Simulation summary

When SrGa2P2 (R-3m) is calculated with HSE06, the calculated minimum direct band gap is 0.94 eV and the calculated E_g^SOC is 0.63 eV.
When SnGa5Sb3Te (P1, triclinic) is calculated with r2SCAN+rVV10, the ρ_calc is 5.53 g/cm3, the E_hull (compound itself excluded from the hull) is 20 meV atom⁻¹ and the E_coh is 3.14 eV/atom.